r2SCAN+U predicts that Cu3CdFe4O12 (copper cadmium iron oxide) [Im-3] has a free-carrier plasma frequency of 0.99 eV, an rms band velocity at the Fermi level of 2.10 ×10⁵ m/s, a ρ0λ product of 109 ×10⁻¹⁶ Ω m² and a spin polarization of the current of 100 %.
r2SCAN+rVV10 predicts that Tl3Np3ZrS8 (thallium neptunium zirconium sulfide) [R-3m] has a valence-band effective DOS at 300 K of 2.8e+19 cm⁻³, an E(VB) − E(VB−1) in the spin channel of the valence-band maximum of 0.00 eV and a depth of the opposite-spin valence-band top below the VBM of 1.47 eV.
r2SCAN+U+rVV10 predicts that Rb3TiCl6 (rubidium titanium chloride) [C2/c] has a mean atoms-in-molecules (AIM) charge on Rb of 0.87 e, a mean atoms-in-molecules (AIM) charge on Ti of 1.94 e and a mean atoms-in-molecules (AIM) charge on Cl of -0.76 e.
r2SCAN+rVV10 predicts that In2Se2S [I41md] has an electron density-of-states effective mass of 0.25 m₀, a Nc at 300 K of 3e+18 cm⁻³, a spacing of the two lowest CBs of 0.90 eV, an effective mass of holes of 0.82 m₀, an effective hole mass for density of states calculations of 2.0 m₀ and a valence-band effective DOS at 300 K of 7.2e+19 cm⁻³.
r2SCAN gives NiSeS [P213] an electron density-of-states effective mass of 6.1 m₀, a Nc at 300 K of 3.8e+20 cm⁻³, a spacing of the two lowest conduction bands in the spin channel of the CBM of 0.00 eV, an effective mass of holes of 1.3 m₀, an effective hole mass for density of states calculations of 2.0 m₀ and a valence-band effective DOS at 300 K of 6.9e+19 cm⁻³.
r2SCAN+rVV10 predicts that Rb2Cr2TiSe6 [C2/m] has a valence-band effective DOS at 300 K of 4.6e+19 cm⁻³, an E(VB) − E(VB−1) in the spin channel of the valence-band maximum of 0.00 eV and a depth of the opposite-spin valence-band top below the VBM of 0.07 eV.
r2SCAN+U+rVV10 predicts that KMoCl5 (potassium molybdenum chloride) [C2/c] has an electron effective mass of 3.90 m₀.
r2SCAN predicts that intermetallic HfZr [P-6m2] has an Im ε_inter at ħω = 0.5 eV of 28, an Im ε_inter at ħω = 0.75 eV of 45, an Im ε_inter at ħω = 1 eV of 43, an Im ε_inter at ħω = 1.25 eV of 31, an Im ε_inter at ħω = 1.5 eV of 33 and an Im ε_inter at ħω = 2 eV of 32.
HSE06 gives Ba3NpN4 (barium neptunium nitride) [Pmn21] a computed minimum direct band gap of 1.68 eV.
r2SCAN gives intermetallic La2Ru2GaSn [Cm] a free-carrier plasma energy without interband screening of 3.11 eV, a lowest bare plasma energy over all polarisations of 2.58 eV, a lowest plasmon energy of 14.43 eV, a solar energy absorption of an opaque layer of 48 %, a visible transmittance T_vis at a film thickness of 10 nm of 23 % and a width of the photon-energy range with hyperbolic dispersion of 0.00 eV.
r2SCAN predicts that YSc2CBi [P4/mmm] has a R at λ = 450 nm of 34 %, a R at λ = 550 nm of 31 %, a R at λ = 633 nm of 36 % and a R at λ = 650 nm of 37 %.
r2SCAN predicts that Y2Nb4Al3N3 (yttrium niobium aluminum nitride) [C2/c] has a computed electronic band gap of 0.00 eV.
r2SCAN+rVV10 gives Rb2Hg3Se4 (rubidium mercury selenide) [Ibam] a volume per atom of 30.3 A^3/atom.
r2SCAN shifted to the HSE06 gap predicts that TlNp(SO4)2 [C2/m] has an index of refraction at 6° to the a-axis for a wavelength of 589 nm of 1.67, a refractive index at 589 nm for light polarized along b of 1.70 and a refractive index (589 nm, nearly ⊥ ab plane) of 1.73.
r2SCAN predicts that KSrIrH6 [F-43m] has an electron density-of-states effective mass of 1.3 m₀, a Nc at 300 K of 3.6e+19 cm⁻³, a spacing of the two lowest CBs of 2.19 eV and a splitting of the top two valence bands of 0.00 eV.
r2SCAN+rVV10 predicts that Rb2ThI4Cl2 [C2/m] has a Bader volume averaged over Rb sites of 31.1 Å³, a Bader volume averaged over Th sites of 21.8 Å³, a Bader volume averaged over I sites of 52.1 Å³ and a Bader volume averaged over Cl sites of 34.9 Å³.